Computed values

With BEEF-vdW, we obtain for a substitutional As impurity at the S site in ordered ZrS0.4Se1.6 in P-1, triclinic (site fraction 1/4) (remark: doubtful: it includes the strain energy of another functional's geometry) a substitution energy of 2.45 eV.
With rVV10, we obtain for Si4SeS3 in C2 a formation enthalpy of -0.39 eV/atom.